Computed values

Formula, System, Theory, Mo partial atomic charge (Hirshfeld) [e], Unpaired spin population on molybdenum from Hirshfeld analysis
gaseous Mo(CO)5(PH3)⁻, "doublet, in loosely held pieces, anion of: pentacarbonyl(phosphine)molybdenum", ωB97X-D3(BJ), 0.13, 0.26